{"compound": "Ga4Pd2RuLa", "space_group": "R-3m, rhombohedral", "method": "r²SCAN", "theoretical band gap Eg [eV]": 0.0}
{"compound": "NbAgNa2Se4", "space_group": "I-42m, tetragonal", "method": "HSE", "theoretical band gap Eg [eV]": 1.7}
{"compound": "Fr5NbS4Cl2", "space_group": "Amm2", "method": "r²SCAN+rVV10", "theoretical band gap Eg [eV]": 2.9}
{"compound": "PuSrBaO6", "space_group": "P312, trigonal", "method": "HSE", "theoretical band gap Eg [eV]": 2.4}
{"compound": "CdMg2Cs3Cl9", "space_group": "P-3m1, trigonal", "method": "HSE", "theoretical band gap Eg [eV]": 4.6}
{"compound": "SrAg2GeSe4", "space_group": "Pmn21", "method": "HSE", "theoretical band gap Eg [eV]": 1.6}
{"compound": "NbGaCe2N5", "space_group": "Cmc21, orthorhombic", "method": "r²SCAN", "theoretical band gap Eg [eV]": 0.0}
{"compound": "VK2Se3", "space_group": "P-1, triclinic", "method": "HSE", "theoretical band gap Eg [eV]": 2.1}
{"compound": "MnZnBaSe3", "space_group": "Cmcm, orthorhombic", "method": "HSE", "theoretical band gap Eg [eV]": 2.4}
{"compound": "TiRu2Ge", "space_group": "P4/mmm, tetragonal", "method": "HSE", "theoretical band gap Eg [eV]": 0.0}
{"compound": "PaInNaBr6", "space_group": "P-31c, trigonal", "method": "HSE", "theoretical band gap Eg [eV]": 3.1}
{"compound": "K2Mn2C12O12·2H2O", "space_group": "P21/c, monoclinic", "method": "HSE", "theoretical band gap Eg [eV]": 3.3}
{"compound": "SnSc2NiO6", "space_group": "R3, rhombohedral", "method": "HSE", "theoretical band gap Eg [eV]": 4.8}
{"compound": "C5H5BF4KNO", "space_group": "Pbcm, orthorhombic", "method": "r²SCAN+rVV10", "theoretical band gap Eg [eV]": 4.2}
{"compound": "PdMgBi2O6", "space_group": "P21/c, monoclinic", "method": "HSE", "theoretical band gap Eg [eV]": 2.1}
{"compound": "Ta2MgSr3O9", "space_group": "P-3m1, trigonal", "method": "HSE", "theoretical band gap Eg [eV]": 4.9}
{"compound": "C6H15BaO13P3", "space_group": "P-1, triclinic", "method": "HSE", "theoretical band gap Eg [eV]": 4.8}
{"compound": "RbNa2TlBr6", "space_group": "R3", "method": "r²SCAN+rVV10", "theoretical band gap Eg [eV]": 2.0}
{"compound": "CaNi4Si2", "space_group": "I4/mcm", "method": "r²SCAN", "theoretical band gap Eg [eV]": 0.0}
{"compound": "Y3LaSe4", "space_group": "Pm-3m, cubic", "method": "HSE", "theoretical band gap Eg [eV]": 0.0}
{"compound": "PmRb3F6", "space_group": "P21/c, monoclinic", "method": "HSE", "remark": "4f levels left out", "theoretical band gap Eg [eV]": 8.3}
{"compound": "CaY4Te5", "space_group": "I4/m", "method": "r²SCAN+rVV10", "theoretical band gap Eg [eV]": 0.0}
{"compound": "Co3B", "space_group": "Pnma, orthorhombic", "observed": "band gap = 0 eV (a metal, no gap)", "method": "HSE", "theoretical band gap Eg [eV]": 0.0}
{"compound": "ZrSr2O4", "space_group": "Pbam, orthorhombic", "method": "HSE", "theoretical band gap Eg [eV]": 5.1}
{"compound": "MoVCaO6", "space_group": "Cc, monoclinic", "method": "HSE", "theoretical band gap Eg [eV]": 2.6}
{"compound": "PbRu2Ce2", "space_group": "Cmmm, orthorhombic", "method": "r²SCAN", "theoretical band gap Eg [eV]": 0.0}
{"compound": "TiVRuAl", "space_group": "F-43m", "method": "HSE", "theoretical band gap Eg [eV]": 0.0}
{"compound": "Co4AmO8", "space_group": "C2/m", "method": "HSE", "theoretical band gap Eg [eV]": 0.7}
{"compound": "V3Ta3Sb2", "space_group": "R32, rhombohedral", "method": "r²SCAN", "theoretical band gap Eg [eV]": 0.0}
{"compound": "PtSr2SbN", "space_group": "P4/mmm, tetragonal", "method": "HSE", "theoretical band gap Eg [eV]": 0.0}
{"compound": "RbCl4F", "space_group": "C2/c", "method": "HSE", "theoretical band gap Eg [eV]": 3.7}
{"compound": "C24H10N2Na2O18Zn4", "space_group": "C2/m, monoclinic", "method": "HSE", "theoretical band gap Eg [eV]": 4.4}